{"formula": "MgCdSe₂", "sg": "I4̄2d", "case": "calculated at 300 K", "xc": "r2SCAN+rVV10", "third-order force as a percentage of the second-order force for classical thermal displacements": 23, "Γ_4ph as a percentage of Γ_total for heat-carrying phonons": 20, "percentage contribution of tunneling to thermal conductivity": 2}
{"formula": "VO(SeO3)", "sg": "P21/c", "case": "at 300 K", "xc": "r2SCAN+U", "third-order force as a percentage of the second-order force for classical thermal displacements": 15, "Γ_4ph as a percentage of Γ_total for heat-carrying phonons": 13, "percentage contribution of tunneling to thermal conductivity": 11}
{"formula": "SrMgB₂O₅", "sg": "P2₁/c", "case": "calculated at 300 K", "xc": "DFT (r2SCAN)", "third-order force as a percentage of the second-order force for classical thermal displacements": 13, "Γ_4ph as a percentage of Γ_total for heat-carrying phonons": 16, "percentage contribution of tunneling to thermal conductivity": 21}
{"formula": "HfTe₅", "sg": "Cmcm", "case": "calculated at 600 K", "xc": "r2SCAN+rVV10", "third-order force as a percentage of the second-order force for classical thermal displacements": 27, "Γ_4ph as a percentage of Γ_total for heat-carrying phonons": 17, "percentage contribution of tunneling to thermal conductivity": 8}
{"formula": "Sr2P2TeO9", "sg": "P-1", "case": "at 300 K", "xc": "DFT (r2SCAN)", "third-order force as a percentage of the second-order force for classical thermal displacements": 13, "Γ_4ph as a percentage of Γ_total for heat-carrying phonons": 16, "percentage contribution of tunneling to thermal conductivity": 25}
{"formula": "TlSc₃(BO₃)₄", "sg": "R32", "case": "calculated at 600 K", "xc": "DFT (r2SCAN)", "third-order force as a percentage of the second-order force for classical thermal displacements": 19, "Γ_4ph as a percentage of Γ_total for heat-carrying phonons": 17, "percentage contribution of tunneling to thermal conductivity": 43}
{"formula": "In₂GeS₄", "sg": "Pnma", "case": "calculated at 300 K", "xc": "DFT (r2SCAN)", "third-order force as a percentage of the second-order force for classical thermal displacements": 18, "Γ_4ph as a percentage of Γ_total for heat-carrying phonons": 6, "percentage contribution of tunneling to thermal conductivity": 8}
{"formula": "Mg₂CdO₃", "sg": "P3̄m1", "case": "calculated at 300 K", "xc": "DFT (r2SCAN)", "third-order force as a percentage of the second-order force for classical thermal displacements": 16, "Γ_4ph as a percentage of Γ_total for heat-carrying phonons": 7, "percentage contribution of tunneling to thermal conductivity": 4}
{"formula": "InMoO4", "sg": "Cmmm", "case": "at 300 K", "xc": "r2SCAN+U", "third-order force as a percentage of the second-order force for classical thermal displacements": 14, "Γ_4ph as a percentage of Γ_total for heat-carrying phonons": 10, "percentage contribution of tunneling to thermal conductivity": 2}
{"formula": "Ba₃CoRu₂O₉", "sg": "Cmcm", "case": "calculated at 600 K", "xc": "r2SCAN+U", "third-order force as a percentage of the second-order force for classical thermal displacements": 25, "Γ_4ph as a percentage of Γ_total for heat-carrying phonons": 15, "percentage contribution of tunneling to thermal conductivity": 26}
{"formula": "Mo₂Te₃Se", "sg": "P3m1", "case": "calculated at 600 K", "xc": "r2SCAN+rVV10", "third-order force as a percentage of the second-order force for classical thermal displacements": 19, "Γ_4ph as a percentage of Γ_total for heat-carrying phonons": 5, "percentage contribution of tunneling to thermal conductivity": 1}
{"formula": "Hf₅Si₄", "sg": "P4₁2₁2", "case": "calculated at 300 K", "xc": "DFT (r2SCAN)", "third-order force as a percentage of the second-order force for classical thermal displacements": 12, "Γ_4ph as a percentage of Γ_total for heat-carrying phonons": 5, "percentage contribution of tunneling to thermal conductivity": 2}
{"formula": "Zn₅Se₄S", "sg": "P3m1", "case": "calculated at 300 K", "xc": "DFT (r2SCAN)", "third-order force as a percentage of the second-order force for classical thermal displacements": 22, "Γ_4ph as a percentage of Γ_total for heat-carrying phonons": 13}
{"formula": "TlSe-type KInS₂", "sg": "I4/mcm", "case": "calculated at 300 K", "xc": "DFT (r2SCAN)", "third-order force as a percentage of the second-order force for classical thermal displacements": 22, "Γ_4ph as a percentage of Γ_total for heat-carrying phonons": 15, "percentage contribution of tunneling to thermal conductivity": 5}
{"formula": "Zn2InPN4", "sg": "Pmn21", "case": "at 600 K", "xc": "DFT (r2SCAN)", "third-order force as a percentage of the second-order force for classical thermal displacements": 20, "Γ_4ph as a percentage of Γ_total for heat-carrying phonons": 8, "percentage contribution of tunneling to thermal conductivity": 2}
{"formula": "CuCoO₃", "sg": "R3̄", "case": "calculated at 300 K", "xc": "r2SCAN+U", "third-order force as a percentage of the second-order force for classical thermal displacements": 13, "Γ_4ph as a percentage of Γ_total for heat-carrying phonons": 2, "percentage contribution of tunneling to thermal conductivity": 0.00}